Task: estimate the HSE06 hybrid DFT result for interstitial O next to interstitial O in 4H-SiC (P63mc) (4H polytype, charge -1, spin 1/2, about C1 symmetry, nucleus: C with 4 Si at 1.86 to 1.90 Å, 2.92 Å from the atom with the most spin) (remark: this charge is never the stable one).
Answer: isotropic HFCC for ¹³C 9.81 MHz, b(¹³C) (where A∥ = a + 2b) 3.34 MHz, net unpaired spin inside the atomic Voronoi polyhedron 0.029 electrons, net s-electron spin within the atom's projector augmented-wave sphere 0.002 electrons and l = 1 component of the spin population in the atom's PAW sphere 0.016 electrons